DFT results

DFT-PBEsol run on orthorhombic WHfO5 (space group Pmma), at 10 GPa finished: longest Hf–neighbour distance in the first coordination sphere = 2.408 angstrom, volumetric change = -4.284 %